gaseous HfMeF2, name: difluoro(methyl)hafnium by binary-encounter-Bethe (BEB) theory on Hartree-Fock orbitals with an ωB97M-V threshold (remark: not checked against measurements; Hartree-Fock's electronic state may differ from DFT's) -> kiz (Maxwellian, Te = 2 eV) 3.9e-16 m³/s, kiz (Maxwellian, Te = 3 eV) 2.3e-15 m³/s, kiz (Maxwellian, Te = 5 eV) 1.2e-14 m³/s, kiz (Maxwellian, Te = 10 eV) 5.8e-14 m³/s
gaseous HfCp(OH), name: (cyclopentadienyl)(hydroxo)hafnium by binary-encounter-Bethe (BEB) theory on Hartree-Fock orbitals with an ωB97M-V threshold (remark: not checked against measurements; Hartree-Fock's electronic state may differ from DFT's; spin-contaminated) -> kiz (Maxwellian, Te = 2 eV) 2.2e-15 m³/s, kiz (Maxwellian, Te = 3 eV) 9.9e-15 m³/s, kiz (Maxwellian, Te = 5 eV) 4.1e-14 m³/s, kiz (Maxwellian, Te = 10 eV) 1.5e-13 m³/s
gaseous SiMe2(NH2)2, name: diaminodimethylsilane by binary-encounter-Bethe (BEB) theory on Hartree-Fock orbitals with an ωB97M-V threshold (remark: not checked against measurements) -> kiz (Maxwellian, Te = 2 eV) 3.2e-16 m³/s, kiz (Maxwellian, Te = 3 eV) 2.6e-15 m³/s, kiz (Maxwellian, Te = 5 eV) 1.7e-14 m³/s, kiz (Maxwellian, Te = 10 eV) 9.3e-14 m³/s
gaseous CH3CF2CH3, name: 2,2-difluoropropane by binary-encounter-Bethe (BEB) theory on Hartree-Fock orbitals with an ωB97M-V threshold (remark: not checked against measurements) -> kiz (Maxwellian, Te = 2 eV) 4.2e-17 m³/s, kiz (Maxwellian, Te = 3 eV) 5.6e-16 m³/s, kiz (Maxwellian, Te = 5 eV) 5.6e-15 m³/s, kiz (Maxwellian, Te = 10 eV) 4.1e-14 m³/s
gaseous Ni(CO)2(NMe3), name: dicarbonyl(trimethylamine)nickel by binary-encounter-Bethe (BEB) theory on Hartree-Fock orbitals with an ωB97M-V threshold (remark: not checked against measurements; its ionization threshold is unsure; Hartree-Fock's electronic state may differ from DFT's) -> kiz (Maxwellian, Te = 2 eV) 4.8e-16 m³/s, kiz (Maxwellian, Te = 3 eV) 2.9e-15 m³/s, kiz (Maxwellian, Te = 5 eV) 1.8e-14 m³/s, kiz (Maxwellian, Te = 10 eV) 1e-13 m³/s
gaseous AsH2(tBu), name: (tert-butyl)arsine by binary-encounter-Bethe (BEB) theory on Hartree-Fock orbitals with an ωB97M-V threshold (remark: not checked against measurements) -> kiz (Maxwellian, Te = 2 eV) 4.3e-16 m³/s, kiz (Maxwellian, Te = 3 eV) 3.3e-15 m³/s, kiz (Maxwellian, Te = 5 eV) 2.1e-14 m³/s, kiz (Maxwellian, Te = 10 eV) 1.1e-13 m³/s
gaseous MeCN, name: acetonitrile by binary-encounter-Bethe (BEB) theory on Hartree-Fock orbitals with an ωB97M-V threshold (remark: not checked against measurements) -> kiz (Maxwellian, Te = 2 eV) 5.5e-17 m³/s, kiz (Maxwellian, Te = 3 eV) 6.2e-16 m³/s, kiz (Maxwellian, Te = 5 eV) 5.3e-15 m³/s, kiz (Maxwellian, Te = 10 eV) 3.3e-14 m³/s
gaseous SnCpCl3, name: trichloro(cyclopentadienyl)tin by binary-encounter-Bethe (BEB) theory on Hartree-Fock orbitals with an ωB97M-V threshold (remark: not checked against measurements) -> kiz (Maxwellian, Te = 2 eV) 5e-16 m³/s, kiz (Maxwellian, Te = 3 eV) 4.2e-15 m³/s, kiz (Maxwellian, Te = 5 eV) 2.8e-14 m³/s, kiz (Maxwellian, Te = 10 eV) 1.5e-13 m³/s
gaseous In(CF3), name: (trifluoromethyl)indium by binary-encounter-Bethe (BEB) theory on Hartree-Fock orbitals with an ωB97M-V threshold (remark: not checked against measurements) -> kiz (Maxwellian, Te = 2 eV) 2.8e-16 m³/s, kiz (Maxwellian, Te = 3 eV) 1.7e-15 m³/s, kiz (Maxwellian, Te = 5 eV) 9.4e-15 m³/s, kiz (Maxwellian, Te = 10 eV) 4.7e-14 m³/s
gaseous MoClI, name: chloroiodomolybdenum by binary-encounter-Bethe (BEB) theory on Hartree-Fock orbitals with an ωB97M-V threshold (remark: not checked against measurements; Hartree-Fock's electronic state may differ from DFT's) -> kiz (Maxwellian, Te = 2 eV) 5.8e-16 m³/s, kiz (Maxwellian, Te = 3 eV) 4.3e-15 m³/s, kiz (Maxwellian, Te = 5 eV) 2.5e-14 m³/s, kiz (Maxwellian, Te = 10 eV) 1.1e-13 m³/s
gaseous SiF2(OSiH3), name: difluoro(siloxo)silicon by binary-encounter-Bethe (BEB) theory on Hartree-Fock orbitals with an ωB97M-V threshold (remark: not checked against measurements) -> kiz (Maxwellian, Te = 2 eV) 1.2e-16 m³/s, kiz (Maxwellian, Te = 3 eV) 1.1e-15 m³/s, kiz (Maxwellian, Te = 5 eV) 8.1e-15 m³/s, kiz (Maxwellian, Te = 10 eV) 5e-14 m³/s
gaseous Ti(NMe2)2(OH)2, name: bis(dimethylamido)dihydroxotitanium by binary-encounter-Bethe (BEB) theory on Hartree-Fock orbitals with an ωB97M-V threshold (remark: not checked against measurements; Hartree-Fock's electronic state may differ from DFT's) -> kiz (Maxwellian, Te = 2 eV) 6.2e-16 m³/s, kiz (Maxwellian, Te = 3 eV) 4.3e-15 m³/s, kiz (Maxwellian, Te = 5 eV) 2.6e-14 m³/s, kiz (Maxwellian, Te = 10 eV) 1.4e-13 m³/s